Q: What does r²SCAN give for Mo13Ta3 (Amm2)?
A: The ρλ along the worst axis is 8.98 ×10⁻¹⁶ Ω m².

Q: What does r²SCAN give for ZnPd6Sc (P4/mmm)?
A: The ρλ along the worst axis is 12.3 ×10⁻¹⁶ Ω m².

Task: estimate the r²SCAN result for Zr5Si2Se2 (Cmce).
Answer: ρλ along the worst axis 57.4 ×10⁻¹⁶ Ω m²

Task: estimate the r2SCAN+rVV10 result for CuAs2Se (P3m1).
Answer: ρλ along the worst axis 30.1 ×10⁻¹⁶ Ω m²

Q: What does r²SCAN give for Au3Mg5Sr (Cmcm)?
A: The ρλ along the worst axis is 27.3 ×10⁻¹⁶ Ω m².

Q: What does r²SCAN give for Ra2NiCoS4 (P4mm)?
A: The ρλ along the worst axis is 260 ×10⁻¹⁶ Ω m².

Task: estimate the r²SCAN result for Zr4InSiC2 (P-6m2).
Answer: ρλ along the worst axis 29.2 ×10⁻¹⁶ Ω m²

Task: estimate the r²SCAN result for Rh5InGa4 (P4/mmm).
Answer: ρλ along the worst axis 17.7 ×10⁻¹⁶ Ω m²

Task: estimate the r²SCAN result for InIr2Ti2 (P4/mbm).
Answer: ρλ along the worst axis 16.9 ×10⁻¹⁶ Ω m²

Task: estimate the r²SCAN result for FeTaB2 (Pnma).
Answer: ρλ along the worst axis 38.5 ×10⁻¹⁶ Ω m²

Task: estimate the r²SCAN result for GaZn (C2/m).
Answer: ρλ along the worst axis 10.7 ×10⁻¹⁶ Ω m²

Task: estimate the r²SCAN result for Ir5Y2B2 (R-3m).
Answer: ρλ along the worst axis 41.7 ×10⁻¹⁶ Ω m²